First-principles data

r2SCAN+rVV10 run on Ta5W (space group C2/m), (20-1) surface finished: surface energy γ = 3.06 J/m^2
r2SCAN meta-GGA run on FeCoB (space group Fmmm), (113) surface finished: surface energy γ = 2.64 J/m^2
r2SCAN meta-GGA run on AgCuHgSe4Sn (space group I-4, No. 82), (103) slab finished: surface energy γ = 0.35 J/m^2
r2SCAN meta-GGA run on Ga15Ir24La8Ti (space group Cmm2, No. 35), (111) slab finished: surface energy γ = 1.70 J/m^2
r2SCAN+rVV10 run on Zn2TeS (space group Cm), (11-3) surface finished: surface energy γ = 0.49 J/m^2
r2SCAN meta-GGA run on Fe3Ni13 (space group P-6m2, No. 187), (0001) slab finished: surface energy γ = 2.12 J/m^2
r2SCAN+rVV10 run on La2O7Pd2 (space group Fd-3m, No. 227), (111) slab (remark: may be polar) finished: surface energy γ = 1.38 J/m^2
r2SCAN meta-GGA run on Ba3Ta2O8 (space group R-3m), (11-23) surface finished: surface energy γ = 0.64 J/m^2
r2SCAN meta-GGA run on CePd5As (space group R-3), (10-11) surface finished: surface energy γ = 1.33 J/m^2
r2SCAN+rVV10 run on LaCdAsO (space group P4/nmm), (103) surface (remark: may be polar) finished: surface energy γ = 1.01 J/m^2
r2SCAN+rVV10 run on ordered Cd0.5Zn0.5Te (space group I-42d, No. 122), (103) slab finished: surface energy γ = 0.54 J/m^2
r2SCAN meta-GGA run on Cd3TeS2 (space group Fdd2), (132) surface finished: surface energy γ = 0.37 J/m^2